First-principles data

Pd₃AgS₄ (Pm3̄n, #223), (100)-oriented surface
functional: r²SCAN
remark: perhaps lowered by a distortion
surface energy: 0.96 J/m²

Y3AgN (Pm-3m)
functional: r²SCAN
calculated band gap: 0.00 eV